Calculated properties

We ran DFT-PBE on trigonal ordered Cd$_{0.5}$Zn$_{0.5}$S (P3m1, no. 156) and found that its mean electron effective mass is 0.14 electron masses. When WS2 (P63/mmc) (-1.5% uniaxial strain along [1-100]) is calculated with GFN1-xTB (tight binding) (remark: doubtful), the mean electron effective mass is 0.82 electron masses. When tetragonal zirconium germanate (P-4m2, no. 115) is calculated with WC, the mean electron effective mass is 0.26 electron masses. We ran DFT-PBE on monoclinic ordered Ga$_{0.25}$Al$_{0.75}$N (Pm, no. 6) (-3% uniaxial strain parallel to [100]) and found that its mean electron effective mass is 0.28 electron masses. When monoclinic Al$_{2}$AsGa$_{4}$P$_{5}$ (Cm, no. 8) (+2% biaxial strain parallel to (001), zero out-of-plane strain) is calculated with RPBE, the mean electron effective mass is 0.11 electron masses. When AgFeC2O6 (R-3) is calculated with DFT (r2SCAN) (remark: not the ground state; doubtful), the mean electron effective mass is 2.07 electron masses. When AlBN2 (P-4m2) (-1% biaxial strain in the (110) plane) is calculated with RPBE+D3, the mean electron effective mass is 0.42 electron masses. We ran DFT (r2SCAN) on LaAlTa2O8 (C2) and found that its mean electron effective mass is 0.97 electron masses. We ran LDA (VWN) on a sheet of Pb2SSe (remark: doubtful) and found that its mean electron effective mass is 0.13 electron masses. We ran DFT-PBE on trigonal GaN$_{6}$Sc$_{2}$Y$_{3}$ (P3m1, no. 156) (+1.6% biaxial strain parallel to (11-20)) and found that its mean electron effective mass is 0.24 electron masses. When tridymite-type aluminium phosphate (P6$_{3}$mc, no. 186) (+2.4% biaxial strain parallel to (0001), zero out-of-plane strain) is calculated with PBE+D4, the mean electron effective mass is 0.58 electron masses. When orthorhombic Hf$_{2}$InLiO$_{6}$ (Pmm2, no. 25) (at 6 gigapascals) is calculated with rev-vdW-DF2, the mean electron effective mass is 0.50 electron masses. When In2AlGaN4 (P3m1) (+1.6% uniaxial strain along [11-20]) is calculated with DFT-PBEsol, the mean electron effective mass is 0.09 electron masses. When orthorhombic GeO$_{4}$Te (Cmmm, no. 65) is calculated with DFT (LDA), the mean electron effective mass is 0.84 electron masses. When a sheet of Bi$_{2}$PbSe$_{4}$ (uniaxial strain of +2% in the sheet plane, transverse to the shortest primitive vector) is calculated with PW91, the mean electron effective mass is 0.11 electron masses. When tetragonal ordered Hf$_{0.25}$Zr$_{0.75}$S$_{2}$ (I-42m, no. 121) is calculated with DFT-PBEsol, the mean electron effective mass is 0.24 electron masses. We ran WC on monoclinic ordered Hf$_{0.25}$Ti$_{0.75}$O$_{2}$ (Cm, no. 8) (-3.6% biaxial strain parallel to (001), zero out-of-plane strain) (remark: doubtful) and found that its mean electron effective mass is 1.71 electron masses. We ran DFT-PBEsol on tetragonal ordered BaZr$_{0.5}$Ti$_{0.5}$O$_{3}$ (P4/mmm, no. 123) (shear strain of +2.25% between the [001] and [100] directions) and found that its mean electron effective mass is 0.59 electron masses. When tetragonal Ag$_{4}$HfS$_{2}$Se$_{2}$ (P-42$_{1}$m, no. 113) is calculated with DFT (LDA), the mean electron effective mass is 0.33 electron masses. We ran DFT-PBE on orthorhombic ordered W$_{0.75}$Mo$_{0.25}$O$_{3}$ (Pmm2, no. 25) (remark: doubtful: the gap is so narrow that the bands may be inverted) and found that its mean electron effective mass is 0.23 electron masses. We ran r2SCAN+D4 on rhombohedral BiSb$_{3}$SeTe$_{5}$ (R3m, no. 160) (remark: doubtful: the gap is so narrow that the bands may be inverted) and found that its mean electron effective mass is 0.16 electron masses. We ran DFT (r2SCAN) on HfZr2TiO8 (P2) (+0.75% shear strain between [010] and [001]) and found that its mean electron effective mass is 0.93 electron masses. When monoclinic GeNa$_{4}$O$_{3}$ (Cc, no. 9) is calculated with DFT (r2SCAN), the mean electron effective mass is 1.62 electron masses. We ran r2SCAN+D3(BJ)-ATM on B6N5P (Cm) (+2% biaxial strain in the (010) plane) and found that its mean electron effective mass is 0.47 electron masses. When InGa3Al2N6 (Cm) (+3% biaxial strain in the (010) plane) is calculated with SCAN, the mean electron effective mass is 0.18 electron masses. We ran optB88-vdW on corundum (aluminum oxide) (-3.6% biaxial strain parallel to (0001), zero out-of-plane strain) and found that its mean electron effective mass is 0.41 electron masses. We ran PBE+D3 on monoclinic ordered AlAs$_{0.8}$Sb$_{0.2}$ (Cm, no. 8) (remark: doubtful) and found that its mean electron effective mass is 0.33 electron masses. When orthorhombic Cd$_{3}$SeTe$_{2}$ (Imm2, no. 44) (shear strain of +1.2% between the [010] and [100] directions) is calculated with DFT (LDA), the mean electron effective mass is 0.05 electron masses. We ran DFT (LDA) on monoclinic ordered Ge$_{1.5}$Si$_{1.5}$N$_{4}$ (Pm, no. 6) (+1.5% biaxial strain parallel to (001), zero out-of-plane strain) and found that its mean electron effective mass is 0.41 electron masses. We ran optB88-vdW+U on rhombohedral ordered Mg$_{0.5}$Zn$_{0.5}$GeO$_{3}$ (R3, no. 146) and found that its mean electron effective mass is 0.29 electron masses. We ran PW91 on trigonal Ba$_{2}$O$_{3}$Sr (P-3m1, no. 164) and found that its mean electron effective mass is 0.51 electron masses. We ran PBE+D3(BJ) on monoclinic PtS$_{4}$Sn (P2/m, no. 10) and found that its mean electron effective mass is 0.47 electron masses.